In on Al's site near the interface of amorphous Al2O3 on amorphous InGaZnO4, 0.2 Å into the amorphous InGaZnO4 from interface 1, at a site bonded to 5 O
functional: r2SCAN meta-GGA
remark: one site in one model; shallow levels aren't counted
thermodynamically stable charge state with E_F at the valence band maximum of amorphous InGaZnO4: 2 e
stable defect charge for the Fermi level at the bottom of the conduction band of amorphous InGaZnO4: 0.00 e